Within HSEsol, Sc3Al2N5 (Immm) is found to have a calculated energy band gap of 1.56 eV.

Ni5AuSn6 (R-3) ((0001)-plane biaxial strain: -0.75%) was studied in r2SCAN+SOC, where its calculated energy band gap equals 0.00 eV.

CsRbCaClI3 (Imm2) was studied in HSE06, where its calculated energy band gap equals 4.99 eV.

LaYCuZn (P4mm) was studied in HSE06, where its calculated energy band gap equals 0.00 eV.

Within LDA, RbAsS2 (Cc) ((010)-plane biaxial strain: -1%) is found to have a calculated energy band gap of 1.83 eV.

Within RS-DDH, GeSi5N8 (F-43m) (-1.6% uniaxial deformation along [111]) is found to have a calculated energy band gap of 4.97 eV.

Within rVV10, Ga3AlP3N (Pmm2) is found to have a calculated energy band gap of 0.00 eV.

TaIrSi (F-43m) was studied in evGW0@r2SCAN, where its calculated energy band gap equals 1.18 eV.

Experiment gives ZrO2 (phase not stated) at ambient pressure a band gap of 5.8 eV. anatase-type ZrO2 (I41/amd) (at 12 GPa) was studied in PBEsol, where its calculated energy band gap equals 3.94 eV.

CaPdNiP2 (I-4m2) was studied in rSCAN, where its calculated energy band gap equals 0.00 eV.

SnSH2 (Cm) (constrained to the GeSH2 lattice) was studied in mTASK, where its calculated energy band gap equals 2.81 eV.

Within HSE12s, GeSn6C (P3m1) is found to have a calculated energy band gap of 0.00 eV.

Within HSE06, BeCd3S4 (P-43m) is found to have a calculated energy band gap of 2.60 eV.

BaTe (Pm-3m) (-1.5% biaxial strain in the (001) plane, other dimensions held) was studied in TASK, where its calculated energy band gap equals 1.85 eV.

Within DD-r2SCANH, ZnSiF6 (Fm-3m) is found to have a calculated energy band gap of 13.03 eV.

Within DD-RSH-CAM, PdMgF6 (R-3) (constrained to the PdZnF6 lattice) is found to have a calculated energy band gap of 7.80 eV.

CdMg4S4Se (I-4m2) ((110)-plane biaxial strain: -4.5%) was studied in HSE06, where its calculated energy band gap equals 3.59 eV.

Within HSE12s, Pr2CoCu3B4 (C222) is found to have a calculated energy band gap of 0.00 eV.

Within HSE06, AgInSnTe2Se2 (P1) is found to have a calculated energy band gap of 1.37 eV.

Al2Ga2P2NSb (Pmm2) was studied in HSE06, where its calculated energy band gap equals 0.00 eV.

CaCo2SiSb (I4mm) ((001)-plane biaxial strain: +1.2%) was studied in HSE06, where its calculated energy band gap equals 0.00 eV.

CsLiTeCl6 (P312) was studied in GW (G₀W₀@HSE06), where its calculated energy band gap equals 5.38 eV.

PtTiCuAl3 (Pmm2) was studied in HISS, where its calculated energy band gap equals 0.00 eV.

When SiO2 (phase not stated) at ambient pressure is measured, the band gap is 9.0 eV (300 K). orthorhombic tridymite (silica) (C2221) (P = 4.5 GPa) was studied in HSE06, where its calculated energy band gap equals 7.77 eV.